DFT results

Crystal  Symmetry  Case  Functional  Remark  Result
NaY2OF5  P3m1  (10-10) surface  r2SCAN  -  surface energy per unit area 0.60 J/m²
W₄O₁₁  P2/c, no. 13  -  r2SCAN  -  magnetization M 0.00 μ_B/atom
MgNi2H3  I4/mmm  -  r2SCAN  -  G-modulus 32 GPa; elastic modulus 90 GPa
NaIn7As6Te2  P-4m2  -  r2SCAN  -  enthalpy of formation -0.47 eV atom⁻¹
Y2PtSn6  Cmmm  -  r2SCAN  -  magnetization M 0.00 μ_B/atom
Ba₈Pd₈O₂₃  P1̄, no. 2  -  r2SCAN+U  -  D_calc 6.42 g cm⁻³; decomposition energy ΔEd (compound minus competing phases) 30 meV/atom
Sr₂SF₂  I4/mmm, no. 139  -  r2SCAN+rVV10  -  magnetization M 0.00 μ_B/atom
TaNi₅Be₂  P4/mmm, no. 123  -  r2SCAN  -  compression modulus 219 GPa
Ni₆GeP₂  P6̄2c, no. 190  -  r2SCAN  -  D_calc 8.03 g cm⁻³; decomposition energy ΔEd (compound minus competing phases) 22 meV/atom; atomization energy per atom 4.72 eV atom⁻¹; N(EF) 0.52 per eV per atom
GdLuScH₃O₃  Imm2, no. 44  -  HSE06  -  magnetization M 0.00 μ_B/atom
Sr4AgTa3O12  P21/c  (100) surface  r2SCAN  perhaps lowered by a distortion  surface energy per unit area 0.77 J/m²
HfPd₂Pt₆  Immm, no. 71  -  r2SCAN  -  calculated band gap 0.00 eV